HSEsol predicts that a (11-20)-oriented HfTiN surface [No. 156] (d_slab = 12.4 Å) has a work function of 3.1 eV.
r²SCAN gives a (110)-oriented slab of LaYRuCu (roughly 7 angstroms thick) a work function of 3.2 eV.
r²SCAN+D3(BJ)-ATM gives a (010)-oriented NbPdSi surface [No. 62] (d_slab = 7.5 Å) a work function of 4.4 eV.
r²SCAN+SOC predicts that the (11-20) surface of AlNbC2 [R-3m] (9.3 Å film) has a work function of 4.3 eV.
DFT-LDA gives the (110) surface of Y3Ru2Zn [P4/mmm] (7.2 Å film) a work function of 3.4 eV.
GGA-PBEsol gives a (010)-oriented Ni₂GaS₃ surface [No. 9] (d_slab = 10.8 Å) a work function of 5.4 eV.
r²SCAN+SOC gives a (100)-oriented Au₂Ag surface [No. 62] (d_slab = 5.8 Å) (remark: doubtful: the k-mesh, or the interpolation on it, may be too coarse) a work function of 4.7 eV.
v2-sregTM gives the (001) surface of AgInSn3 [C2/m] (5.8 Å film) a work function of 4.2 eV.
SOGGA gives a (110)-oriented NiAl₄ surface [No. 139] (d_slab = 5.9 Å) a work function of 4.5 eV.
GGA-PBEsol predicts that a (11-20)-oriented PtNiAgAl₃ surface [No. 156] (d_slab = 7.2 Å) has a work function of 4.5 eV.
HSE gives a (10-10)-oriented Hf₃Rh₂NiGa₃ surface [No. 189] (d_slab = 6.1 Å) a work function of 4.0 eV.
HSE predicts that the (100) surface of Y3GeTe2 [Immm] (4.2 Å film) has a work function of 3.2 eV.